InSbSe₂ [R3̄m], arsenic incorporated on the selenium sublattice (As_Se), 1 of 14 replaced; r2SCAN meta-GGA; substitution energy E_sub: 0.56 eV
OsRuRh8 [P2/m]; DFT (PBEsol); atomic volume: 13.5 Å3/atom
Nb₂CN [P6̄m2], (112̄0) surface plane, 7.5-Å-thick slab; r2SCAN meta-GGA; surface energy σ: 3.08 J/m²
Sc3TaNb2C6 [C2/m], neutral Nb-on-Sc antisite (site 2 of 2), 36-atom cell, from the pure elements; r2SCAN meta-GGA; defect formation enthalpy ΔHf: -0.11 eV
K₂AcBiSe₄ [P2/m]; r2SCAN meta-GGA; unit cell dimension a: 7.659 Å; lattice constant b: 4.442 Å; c lattice constant: 8.096 Å
Sr₃Mg₂Al₄ [C2/m]; SevenNet-0 (machine-learned potential); Voigt–Reuss–Hill shear modulus: 12.73 GPa; isotropic Young's modulus in the Voigt–Reuss–Hill (VRH) scheme: 33.82 GPa; ν (Hill average): 0.328; speed of sound (longitudinal, polycrystalline): 4.303 km/s; polycrystalline shear wave velocity: 2.176 km/s; Debye temperature from elastic wave velocities: 237.0 K
Ba2CuPoO6 [Fm-3m], Te substituting for Po, 1 in 4; r2SCAN meta-GGA; density of electronic states g(E) within roughly 0.4 eV on either side of the Fermi level: 0.270 states/eV per atom
In₂Ga₂ZnCuO₈ [Pm]; HSE12; theoretical band-gap energy: 2.53 eV
K₂MnGeF₆ [R3̄], aluminum incorporated on the germanium sublattice (Al_Ge), 1 of 4 replaced; DFT (PBEsol); largest on-site spin moment: 4.269 μ_B
Y₂NiZn [P4/mmm], (110) surface plane, 7.2-Å-thick slab; DFT-LDA; work function φ: 3.58 eV
Nb₄B₂SnAs [P6̄m2], (112̄0) surface plane, 6.6-Å-thick slab; r2SCAN meta-GGA; surface energy σ: 2.55 J/m²
YbPd₂ [Fd3̄m]; HSE06 hybrid DFT (remark: 4f levels left out); theoretical band-gap energy: 0.00 eV
Yb5Sn3 [I4/mcm], neutral Sn vacancy (10-fold site), 32-atom cell; r2SCAN meta-GGA; average nearest-neighbor outward relaxation at the defect site: 0.084 Å; maximum atomic displacement in the host lattice: 0.238 Å
BaSrRhGe [R3m], (11-20) surface, 4.3 Å film; mBEEF (remark: doubtful: it includes the strain energy of another functional's geometry); surface energy σ: 0.53 J/m²
Ta₂WMoS₈ [P3m1], arsenic incorporated on the sulfur sublattice (As_S) (site 6 of 8), 1 of 32 replaced; v2-sregTM; density of electronic states g(E) within roughly 0.4 eV on either side of the Fermi level: 0.420 states/eV per atom
YScPd [Pnma], (001) surface plane, 8.3-Å-thick slab; r2SCAN meta-GGA; surface energy σ: 1.23 J/m²